First-principles data

Task: estimate the ωB97M-V/SMD//B3LYP-D4 result for the first transition state in the aqueous cleavage of the Zr-O bond of ZrF3-OZr(OH)3 (a cluster model of ZrO2) by H2O2 (keeping its O-O bond) (3 further explicit waters, etchant at 1 mol/L, a path on which the metal first binds the new group; at this point: Zr-O forms).
Answer: Zr-O Wiberg bond order (bond to the leaving group) 0.55 and Zr-O Wiberg bond order (forming bond) 0.07

Task: estimate the ωB97M-V/SMD//B3LYP-D4 result for the first transition state in the aqueous cleavage of the Zr-O bond of Zr(OSiH3)2(OH)-OSiH3 (a cluster model of a silicate of Zr) by F⁻ (3 further explicit waters, etchant at 1 mol/L, a path on which the metal first binds the new group; at this point: Zr-F forms).
Answer: Zr-O Wiberg bond order (bond to the leaving group) 0.78, intrinsic atomic orbital charge on the central Zr 1.68 e, intrinsic atomic orbital charge on the leaving O -0.94 e and Zr-F Wiberg bond order (forming bond) 0.18